Al (Fm-3m, No. 225), cleavage along a (111) plane doped with Cr at Al sites, 3.63 Cr per nm² or 1 per 4 primitive cells of the plane, neutral cell, cut between atomic planes 2.30 Å apart by r2SCAN+rVV10 on r2SCAN geometries (remark: not checked against measurements) => change in rigid work of separation per Cr atom relative to the pure crystal 0.21 eV, ideal cleavage strength (rigid separation, estimated at the opening where the r2SCAN stress peaks) 15.1 GPa, relative change in peak traction compared with the pure crystal, estimated at the r2SCAN peak opening 7.7 %